[DFT-r2SCAN] lanthanum iridium oxide (LaIr2O6) in P-31m, no. 162: bulk modulus = 151 GPa
[DFT-r2SCAN] intermetallic LaPd2Ga3 in P6/mmm, no. 191: bulk modulus = 113 GPa
[DFT-r2SCAN] shandite Co3Sn2S2: bulk modulus = 113 GPa
[DFT-r2SCAN] Sc2MnGeSi in C2/m: bulk modulus = 98 GPa
[DFT-r2SCAN] intermetallic MnNi5Ga2 in I4/mmm, no. 139: bulk modulus = 177 GPa
[DFT-r2SCAN] L12 ZrIr3 in Pm-3m, no. 221: bulk modulus = 290 GPa
[DFT-r2SCAN] intermetallic MoPd2 in Immm, no. 71: bulk modulus = 241 GPa
[DFT-r2SCAN] bismuth molybdenum oxide (Bi10Mo3O24) in C2, no. 5: bulk modulus = 62 GPa
[DFT-r2SCAN] Mg6Ni in P-1: bulk modulus = 46 GPa
[DFT-r2SCAN] intermetallic Mg2AgAu4In in R-3m, no. 166: bulk modulus = 104 GPa
[r2SCAN+U] Sr2CoSnO6 in P4/mmm: bulk modulus = 161 GPa
[DFT-r2SCAN] intermetallic ScNbCo2 in P4/mmm, no. 123: bulk modulus = 139 GPa
[DFT-r2SCAN] SrCuScSe2S in Cmcm, no. 63: bulk modulus = 63 GPa
[DFT-r2SCAN] intermetallic Ni5Rh2Zn in Fmmm, no. 69: bulk modulus = 210 GPa
[DFT-r2SCAN] LaPtAu in C2/m: bulk modulus = 102 GPa
[r2SCAN+U] SrCr(PO4)2 in C2/m: bulk modulus = 80 GPa
[r2SCAN+rVV10] WSeS in P-3m1, no. 164: bulk modulus = 56 GPa
[DFT-r2SCAN] yttrium hafnium boride (YHf2B6) in P6/mmm, no. 191: bulk modulus = 224 GPa
[DFT-r2SCAN] intermetallic V4Fe5Al in P4/mmm, no. 123: bulk modulus = 111 GPa
[DFT-r2SCAN] intermetallic Au8In3 in C2/m, no. 12: bulk modulus = 104 GPa
[DFT-r2SCAN] intermetallic HfRuIrAl in F-43m, no. 216: bulk modulus = 231 GPa
[DFT-r2SCAN] Hf4C2Bi in R-3m: bulk modulus = 137 GPa
[DFT-r2SCAN] CuInHfSe3 in Cmcm: bulk modulus = 39 GPa
[DFT-r2SCAN] lanthanum nickel nitride (La4Ni2N) in C2/m, no. 12: bulk modulus = 52 GPa